Calculated properties

MoWSe2Te2 (#187), S_Se, sublattice concentration 1/8 / MACE-MPA-0 (machine-learned potential) (remark: doubtful: it includes the strain energy of another functional's geometry) / ΔE_sub: -0.1 eV
GeSi2N4 (Cc), neutral N vacancy (site 4 of 4), 28-atom cell / PBE / M_tot per cell: 0.999 μ_B / largest atomic spin magnetic moment: 0.135 μ_B
IrRu (#59), (001) surface, t_film = 19.0 Å / revPBE / density of states within about 0.2 eV of the Fermi energy: 1.217 states/eV per atom
PtHf4S8TeSe, two-dimensional crystal / HSE06 / ionization potential (IP): 5.5 eV
ordered In0.25Ga0.75S (#156), Te_S (site 2 of 4), sublattice concentration 1/16 / PET-OMat-S+D3(BJ) (machine-learned potential) / ΔE_sub: 1.0 eV
ZrHfC (#31), (100) surface, t_film = 8.3 Å / PBEsol / density of states within about 0.2 eV of the Fermi energy: 0.639 states/eV per atom
L12 PdNi3 / PBE / lattice constant a: 3.645 angstrom / crystal density: 9.685 g/cm³ / mean nearest-neighbour distance: 2.578 angstrom / shortest interatomic distance: 2.578 angstrom
SnTi2GeO8 (#71), (010) surface, t_film = 9.8 Å / SevenNet-l3i5+D3(BJ) (machine-learned potential) / surface energy γ: 1.3 J m-2
GeSi13 (#160), Ge_Si^{0} (site 7 of 13), 42-atom host supercell / HSEsol (remark: doubtful: the k-points may have missed a band edge, or a crossing of bands) / calculated largest energy gap near the Fermi level: 1.186 eV / calculated ε(lowest unoccupied) − ε(highest occupied): 1.186 eV
Al3P2As (#44), (010) surface, t_film = 11.8 Å / HSE06@PBE / calculated band gap: 1.8 eV
Ca3PCl3 perovskite, Va_Ca^{0}, 28-atom supercell, elemental reference states / PBE / defect formation enthalpy ΔHf: 5.1 eV
gray selenium (Se), H_i^{0}, 27-atom supercell, elemental reference states / WC (remark: doubtful: it includes the strain energy of another functional's geometry) / defect formation enthalpy ΔHf: 0.7 eV
Al12ScMg16 (#217), Sn_Mg (16-fold site), sublattice concentration 1/16 / LDA / density of states within about 0.4 eV of the Fermi energy: 0.384 states/eV per atom
PbCdSeTe (R3m), (11-20) surface, 4.4 Å film / SevenNet-0 (machine-learned potential) / surface energy γ: 0.1 J m-2
Bi2O2Se (#139), (101) surface, t_film = 3.7 Å / r2SCAN / mean nearest-neighbour distance: 2.275 angstrom / film thickness (nucleus to nucleus): 1.926 angstrom / shortest interatomic distance: 2.105 angstrom
rutile MnF2, (001) surface, t_film = 5.0 Å / PBEsol+U (remark: not the ground state) / magnetic moment per atom: 1.7 μ_B/atom
Ge3Sn3N8 (C2) / PET-MAD-S 1.6 (machine-learned potential) / B0: 141 GPa
Cr2I2ClBr3, two-dimensional crystal / HSE06 / calculated band gap: 2.6 eV
YAlO3 (R32), neutral Y-on-Al antisite, 40-atom cell / PBEsol / average outward relaxation of the first-neighbor shell around the defect: 0.204 angstrom / maximum change in position of a host atom: 0.332 angstrom
TiSiO4 (#65), (010) surface, t_film = 6.3 Å / PET-OMAD-S (machine-learned potential) / surface energy γ: 0.8 J m-2
ordered InTe0.5Se0.5 (#186), Pb_In (next to 1 In and 3 Te), sublattice concentration 1/16 / MACE-MPA-0+D3(BJ) (machine-learned potential) / ΔE_sub: 0.8 eV
Mo2W (#69), (001) surface, t_film = 6.7 Å / LDA (remark: doubtful: it includes the strain energy of another functional's geometry) / surface energy γ: 3.4 J m-2
BiSn (#119), (100) surface, t_film = 12.4 Å / r2SCAN (remark: doubtful: it includes the strain energy of another functional's geometry) / surface energy γ: 0.3 J m-2
Ni3CoO6 (#146) / SevenNet-l3i5 (machine-learned potential) / polycrystalline transverse sound velocity: 2.916 km s⁻¹ / Debye temperature from elastic constants: 464.8 K